{"formula": "one K atom on free-standing monolayer 1T-PtS2 with one S vacancy in the upper face", "xc": "HSE06+rVV10 on r²SCAN+rVV10 geometries", "remark": "the same calculation in r2SCAN+rVV10 missed its lab check", "adsorption energy at the most stable site, relative to the isolated atom (positive = bound) [eV]": 3.16, "energy at the penetration transition state, referenced to the free atom [eV]": 2.00, "energy change from an adatom on the pristine sheet to the most stable site [eV]": -1.06, "ETS for penetration vs. adatom on the pristine sheet [eV]": 4.10}
{"formula": "Ru substituting for Ti at the (011) twin boundary in C54 TiSi2", "case": "0.88 solute atoms per nm², with a the shortest axis and c the longest", "xc": "LAK + Landauer transport", "remark": "the same calculation in r2SCAN missed its lab check on pure metals' clean boundaries; the solute hardly binds there; the solute's site lies off the boundary plane; may not be converged", "added area-specific resistance vs. the undoped boundary [fΩ m²]": 0.399, "RA [fΩ m²]": 1.21, "mean electron reflectance [%]": 42.8, "Landauer conductance per unit area [×10¹⁵ S/m²]": 0.3526}
{"formula": "the gas-phase dissociative electron attachment e⁻ + EtSH → CH2SH + CH3⁻", "case": "parent molecule: ethanethiol", "xc": "PBE0-D3(BJ)//ωB97X-D3(BJ)", "remark": "not checked against measurements", "reaction threshold energy from thermochemistry at 0 K [eV]": 3.52}
{"formula": "splitting of SiBr3CH3* into SiBr3* and CH3* on the tetragonal MoSi2(112) surface with silicon as the outermost layer", "xc": "RPBE//rev-vdW-DF2", "remark": "the reactant is unbound in this method, so this means little", "activation energy (Ea) relative to the adsorbed reactant state [eV]": 1.67}
{"formula": "the gas-phase dissociative ionization e⁻ + AlH2Et → AlHEt⁺ + H + 2 e⁻", "xc": "B2GP-PLYP-D3(BJ)//ωB97X-D3(BJ)", "remark": "not checked against measurements", "reaction threshold energy from thermochemistry at 0 K [eV]": 9.98}
{"formula": "bare Mo(110)", "case": "surface Mo atom (bonded to 10 Mo, and to O of the adsorbate; level with the adsorbate-free surface's top heavy atom; one of 2 alike) beside intact adsorbed hexafluoroacetylacetone (enol), coverage 0.89 per nm²", "xc": "PBEsol ΔSCF on r²SCAN+rVV10 geometries", "remark": "its lab check passed, but had no case like this", "Mo 3d5/2 binding energy (referenced to the Fermi level, calibrated to one measured line) [eV]": 227.73, "Mo 3d5/2 binding energy shift relative to the substrate peak [eV]": -0.17}
{"formula": "amorphous Si3N4 with surface densities of 4.3 NH2 and 4.3 NH per nm²", "case": "reaction CF3COOH → O2CCF3* + H* (opening one of the surface's Si-N bonds), lateral cell area: 1.16 nm²", "xc": "rev-vdW-DF2//r²SCAN+rVV10", "remark": "not checked against measurements; its edge-sharing tetrahedra may be unusually reactive; one patch of a glass that a learned potential made; the slab has a lower form", "E(adsorbed products) − E(separated reactants) [eV]": -1.34}
{"formula": "Ca-Si co-doped wurtzite AlN with 8.33% Ca and 8.33% Si on the cation sites", "case": "(0001) layer biaxially strained by 0%, one quasi-random Al40Ca4Si4N48 structure, one polar domain", "xc": "PBEsol", "remark": "not checked against measurements", "e33 [C/m²]": 1.59, "e31 [C/m²]": -0.56, "e15 [C/m²]": -0.39, "thin-film piezoelectric stress constant e31,f (clamped) [C/m²]": -1.13}
{"formula": "the reaction CCC* → C2* + C* on Rh(211)", "xc": "rev-vdW-DF2", "remark": "this method missed its lab check", "activation energy (Ea) relative to the adsorbed reactant state [eV]": 1.01}
{"formula": "ZrO2 in the monoclinic P21/c structure, cation sublattice 12.5% occupied by V and 3.12% vacant to compensate the dopant charge", "case": "zero stress, one Zr27V4O64 special quasirandom structure (SQS)", "xc": "r2SCAN", "remark": "not checked against measurements", "ε∞ (mean)": 5.05}
{"formula": "amorphous InGaZnO4 generated with a cooling rate of 3 K/ps", "case": "In atom (bonded to 5 O and 1 H; to 5 O without the defect; 2.44 Å from the defect) at an O vacancy holding one H (charge -1; as H on metal; the missing O was bonded to 1 In, 1 Ga and 2 Zn; nearest metals Ga at 1.7 Å, Zn at 1.9 Å, In at 2.4 Å, Zn at 2.5 Å and Ga at 3.5 Å)", "xc": "r2SCAN", "remark": "such values missed their lab check, which had only other elements; a learned potential made the glass; it may ionize in a larger cell; metals trap two of the electrons, and in HSE06 such forms are almost never as stable as charge +1", "¹¹⁵In C_Q [MHz]": -212, "EFG tensor asymmetry": 0.30}
{"formula": "boron nitride (BN)", "sg": "F-43m", "case": "point defect H_i, charge state -1, free-carrier scattering neglected, defect concentration 1 × 10²⁰ cm⁻³", "xc": "PBEsol (partly with r²SCAN force constants) + T-matrix and Boltzmann transport", "remark": "the same calculation in r2SCAN missed its lab check on dopants that give free carriers; the defect's scattering is probably a little low", "mean phonon-defect scattering rate τ⁻¹ at 3 THz from the force-constant perturbation VK alone [ns⁻¹]": 0.16, "mean phonon-defect scattering rate τ⁻¹ at 4 THz from the force-constant perturbation VK alone [ns⁻¹]": 0.59, "mean phonon-defect scattering rate τ⁻¹ at 6 THz from the force-constant perturbation VK alone [ns⁻¹]": 5.2, "mean phonon-defect scattering rate τ⁻¹ at 8 THz from the force-constant perturbation VK alone [ns⁻¹]": 120, "mean phonon-defect scattering rate τ⁻¹ at 12 THz from the force-constant perturbation VK alone [ns⁻¹]": 150, "mean phonon-defect scattering rate τ⁻¹ at 16 THz from the force-constant perturbation VK alone [ns⁻¹]": 94}
{"formula": "Cl adsorbed on clean Al(111), coverage 1.2 nm⁻²", "case": "lateral cell area of 0.83 nm²", "xc": "RPBE//r²SCAN+rVV10", "remark": "r2SCAN+rVV10 missed its lab check on level shifts", "work function [eV]": 4.65, "change in work function from the unmodified surface [eV]": 0.63}
{"formula": "(110) face of silicon capped with hydrogen atoms", "case": "reaction SnH4(g) + H* → SnH3* + H2(g) (exchange with a surface group; the molecule's Sn atom gives one of its own H atoms to the leaving group, and takes the surface's) at a surface Si atom, 1.25 nm² slab cell", "xc": "transition-state theory on rev-vdW-DF2//r²SCAN+rVV10", "remark": "not checked against measurements", "log10 of the gas-surface reaction rate in s⁻¹ per free site at a reactant gas pressure of 1 Torr and 400 °C": -8.2, "log10 of the gas-surface reaction rate in s⁻¹ per free site at a reactant gas pressure of 1 Torr and 600 °C": -5.2, "log10 of the gas-surface reaction rate in s⁻¹ per free site at a reactant gas pressure of 1 Torr and 800 °C": -3.3, "log10 of the gas-surface reaction rate in s⁻¹ per free site at a reactant gas pressure of 1 Torr and 1000 °C": -1.9}
{"formula": "HF adsorbed on the hydroxylated anatase TiO2 (001) surface (4.7 terminal OH nm⁻²)", "case": "coverage 0.78 per nm², reacted: split into F (on Ti) and H (on O), 1 F-H bond opened", "xc": "rev-vdW-DF2//r²SCAN+rVV10", "remark": "not checked against measurements; the real surface's reconstruction is left out; other products may be lower", "reactive adsorption energy relative to the gas-phase molecule (negative = exothermic) [eV]": -0.93}
{"formula": "amorphous form of In2O3", "case": "In atom (with a share of the trapped electrons; neighbours O at 2.12, 2.16, 2.21, 2.35 and 2.63 Å; nearest metal In at 3.11 Å; 2.0 Å from the defect) at an O vacancy (charge 0; the missing O was bonded to 4 In; nearest metals In at 2.0 Å, In at 2.0 Å, In at 2.4 Å, In at 2.7 Å and In at 4.0 Å)", "xc": "r²SCAN ΔSCF", "remark": "not checked against measurements; a learned potential made the glass; it may ionize in a larger cell", "ΔBE(In 3d) relative to the In mean in the defect-free film [eV]": -0.36}
{"formula": "amorphous SiO2 with 4.1 OH per nm²", "case": "PH3 adsorbed, 1.45 nm² cell", "xc": "r²SCAN+rVV10", "remark": "one patch of a glass that a learned potential made; the slab has a lower form", "change in the cell's dipole moment on adsorption (positive if its positive end points outward) [e Å]": 0.03, "ΔZPE for adsorption [eV]": 0.06, "molar entropy of adsorption (harmonic) at 250 °C and 1 bar [J/(mol K)]": -121}
{"formula": "2H-MoS2:Nb (P63/mmc, 12.5% Mo-site substitution, [Nb] = 2.3×10²¹ cm⁻³)", "case": "bulk layered compound, periodic impurities in the neutral charge state, lattice vectors from r2SCAN+rVV10 before doping, SOC off", "xc": "r²SCAN on r²SCAN+rVV10 geometries", "remark": "not checked against measurements", "energy of the conduction valley at K relative to the band edge (undoped host) [eV]": 0.064}
{"formula": "amorphous In-Ga oxide (In:Ga = 1:2)", "case": "O atom (bonded to 3 Ga; 2.56 Å from the defect) at interstitial H (charge -1; as a hydroxyl; nearest metals Ga at 2.3 Å, Ga at 2.5 Å, In at 2.7 Å, Ga at 2.9 Å and In at 3.1 Å)", "xc": "HSE06 on r²SCAN geometries", "remark": "such values missed their lab check; a learned potential made the glass; metals trap two of the electrons, and in HSE06 such forms are almost never as stable as charge +1", "NQCC C_Q for ¹⁷O [MHz]": 4.77}
{"formula": "single W atom on free-standing graphene with a V_C monovacancy, 2% biaxial tensile strain", "xc": "RPBE on r²SCAN+rVV10 geometries", "remark": "the same calculation in r2SCAN+rVV10 missed its lab check", "adsorption energy at the most stable site, relative to the isolated atom (positive = bound) [eV]": 8.35, "energy at the penetration transition state, referenced to the free atom [eV]": -4.47, "energy change from an adatom on the pristine sheet to the most stable site [eV]": -8.18, "ETS for penetration vs. adatom on the pristine sheet [eV]": -4.31}
{"formula": "wurtzite AlN", "sg": "P63mc", "case": "Se on N's site", "xc": "HSE06", "remark": "this method missed its lab check", "highest thermodynamically stable charge state [e]": 1, "lowest value of q among the stable charge states [e]": 0.00}
{"formula": "gas-phase dissociative electron attachment e⁻ + SeMe → Se⁻ + CH3", "xc": "ωB97M-V//ωB97X-D3(BJ)", "remark": "not checked against measurements", "reaction threshold energy from thermochemistry at 0 K [eV]": 0.71}
{"formula": "model of the native oxide film on cobalt, wurtzite CoO(0001) with bridging OH at a surface density of 5.7 nm⁻²", "case": "H2 adsorbed on a full inhibitor layer of acetic acid (bound by AcOH + OH* → C2H3O2* + H2O; 5.7 per nm²), lateral cell area: 1.40 nm²", "xc": "r²SCAN+rVV10", "change in the cell's dipole moment on adsorption (positive if its positive end points outward) [e Å]": -0.02, "ΔZPE for adsorption [eV]": 0.07, "molar entropy of adsorption (harmonic) at 250 °C and 1 bar [J/(mol K)]": -86}
{"formula": "ZB gallium arsenide", "case": "point defect Ru_Ga, charge state +1, free-carrier scattering neglected, defect concentration 1 × 10²⁰ cm⁻³", "xc": "HSE06 (partly with r²SCAN force constants) + T-matrix and Boltzmann transport", "remark": "the same calculation in r2SCAN missed its lab check on dopants that give free carriers; the defect's scattering is probably a little low; from a small supercell, whose images affect the defect strongly", "lattice thermal conductivity κL at 300 K including only the force-constant perturbation of the defect [W/(m·K)]": 39.2}
{"formula": "amorphous indium-zinc oxide (2:1 In:Zn)", "case": "O atom (bonded to 2 In and 2 Zn; 3.54 Å from the defect) at interstitial H (charge -1; as a hydroxyl; nearest metals In at 2.6 Å, Zn at 2.7 Å, In at 2.7 Å, In at 2.7 Å and Zn at 2.8 Å)", "xc": "LAK on r²SCAN geometries", "remark": "such values missed their lab check; a learned potential made the glass; it may ionize in a larger cell; metals trap two of the electrons, and in HSE06 such forms are almost never as stable as charge +1; the sign means little, as η is near 1", "NQCC C_Q for ¹⁷O [MHz]": 2.59}
{"formula": "bare (110)-oriented tungsten surface", "case": "ordered monolayer of the sulfonic acid C4H10O3S (R-SO3H → RSO3* + ½ H2, R = butyl), 2-molecule cell, 4.04 molecules/nm²", "xc": "rev-vdW-DF2", "number of gauche torsions along the tails, Ng [per cell]": 0, "average number of bonds to the surface [per molecule]": 3, "average O(molecule)–W(surface) bond distance [Å]": 2.25}
{"formula": "an isolated pair of neutral B and Ar atoms", "case": "lowest electronic state found, classical scattering by the repulsive part of the potential, by centre-of-mass energy", "xc": "scalar-relativistic ωB97M-V", "remark": "not checked against measurements", "elastic momentum-transfer cross section Qm at 100 eV [Å²]": 2.07, "elastic momentum-transfer cross section Qm at 300 eV [Å²]": 1.02, "elastic momentum-transfer cross section Qm at 1000 eV [Å²]": 0.394, "elastic momentum-transfer cross section Qm at 3000 eV [Å²]": 0.144}
{"formula": "defect complex of an oxygen vacancy and an added hydrogen atom near the a-SiO2/a-InGaZnO4 heterointerface", "case": "within non-crystalline SiO2, 1.6 Å from interface no. 1", "xc": "r2SCAN", "remark": "one site in one model; the passivant doesn't stay bonded at the defect; an unsure charge correction; not checked against measurements", "H binding energy with EF at the valence band edge of a-InGaZnO4 (free-atom reference, positive = bound) [eV]": 3.82, "binding energy with respect to atomic H (positive = exothermic binding) at EF = EV + Eg/2 of amorphous InGaZnO4 [eV]": 3.07, "binding energy of H relative to a free H atom (positive if bound), Fermi level at the CBM of amorphous InGaZnO4 [eV]": 2.31}
{"formula": "the reaction IrCp(CO)2* + O* → Ir(CO)2* + cyclo[CH(O)CHCHCHCH]* on Ir(111)", "xc": "optB88-vdW//rev-vdW-DF2", "remark": "this method puts whole depositions too far uphill", "ΔrE for separately adsorbed species [eV]": 0.17}
{"formula": "aqueous Si(NH2)2(OH)-OSiH3 + HF reaction (Si–O cleavage, silicon oxynitride cluster model)", "case": "plus 3 explicit H2O, etchant conc. 1 M, proceeding associatively", "xc": "PBE0-D3(BJ)/SMD//B3LYP-D4", "remark": "this method missed its lab check; the change with temperature is unreliable; probably overstates the barrier, as another protonated group would leave first", "log10(k_Eyring/s⁻¹) per bond at 80 °C with 1 mol/L etchant": 2.9}
{"formula": "monoclinic P21/c Hf0.75Zr0.25O2 with 6.25% cation-site Ga doping and 1.56% of O sites vacant for charge compensation", "case": "zero stress, one Hf23Zr7Ga2O63 special quasirandom structure (SQS)", "xc": "r²SCAN+rVV10", "effective coordination number of oxygen": 3.4, "mean bond length around O [Å]": 2.117}
{"formula": "dissociation of an isolated SiCl3(NSi2H6) molecule into SiCl2(NSi2H6) and Cl⁻ upon capture of a free electron", "xc": "PBE0-D3(BJ)//ωB97X-D3(BJ)", "remark": "not checked against measurements", "reaction threshold energy from thermochemistry at 0 K [eV]": 1.15}